Calculated properties

- lutetium pyrogermanate (Lu2Ge2O7) (P-1), substitutional aluminum on the germanium site, 2i position, fractional coordinates 0.3, 0.33, 0.73: r2SCAN with HSE06 band edges (remark: further charges may be stable) 300 K emission peak width (FWHM) for capture of a CBM electron by the 0 charge state 0.68 eV
- 2H-molybdenum disulfide (P63/mmc), substitutional chlorine on the sulfur site: DFT-HSE06 photoluminescence linewidth at room temperature for recombination of a valence-band hole with the defect in charge state 0 0.30 eV
- CaIn2P2 (P63/mmc), P vacancy: r2SCAN with HSE06 band edges 300 K emission peak width (FWHM) for capture of a CBM electron by the 0 charge state 0.30 eV
- kyawthuite (bismuth antimonate), substitutional nitrogen on the oxygen site, at (0.19, 0.46, 0.68), Wyckoff 8f: r2SCAN with HSE06 band edges 300 K emission peak width (FWHM) for capture of a CBM electron by the 0 charge state 0.63 eV
- Ag2CdGeS4 (Pmn21), antisite germanium on the cadmium sublattice: r2SCAN with HSE06 band edges (remark: further charges may be stable) 300 K emission peak width (FWHM) for capture of a CBM electron by the +2 charge state 0.42 eV
- wolframite-type gallium tantalate, substitutional fluorine on the oxygen site, 4g (0.23, 0.11, 0.92): r2SCAN with HSE06 band edges photoluminescence linewidth at room temperature for recombination of a valence-band hole with the defect in charge state 0 0.70 eV
- beta-strontium orthosilicate, substitutional nitrogen on the oxygen site, at (0.29, 0.0, 0.57) on a 4e lattice site: DFT-HSE06 300 K emission peak width (FWHM) for capture of a CBM electron by the 0 charge state 0.76 eV
- Ca2TiO4 (Pnma), substitutional nitrogen on the oxygen site, Wyck. 4c, x/a = 0.05, y/b = 0.25, z/c = 0.72: r2SCAN with HSE06 band edges (remark: further charges may be stable) 300 K emission peak width (FWHM) for capture of a CBM electron by the 0 charge state 0.66 eV
- LiCa7Ge3H3 (Pnma), substitutional cobalt on the lithium site: r2SCAN with HSE06 band edges (remark: further charges may be stable) 300 K emission peak width (FWHM) for capture of a CBM electron by the +1 charge state 0.44 eV
- Sr2GaNbO6 (I4/m), Ti on Nb's site: r2SCAN with HSE06 band edges 300 K emission peak width (FWHM) for capture of a CBM electron by the 0 charge state 0.62 eV
- zirconium tungstate (ZrW2O8) (P213), substitutional chlorine on the oxygen site, 4a site at (0.48, 0.48, 0.48): r2SCAN with HSE06 band edges (remark: further charges may be stable) photoluminescence linewidth at room temperature for recombination of a valence-band hole with the defect in charge state 0 0.68 eV
- C-type scandium oxide, substitutional chlorine on the oxygen site: r2SCAN with HSE06 band edges photoluminescence linewidth at room temperature for recombination of a valence-band hole with the defect in charge state 0 0.67 eV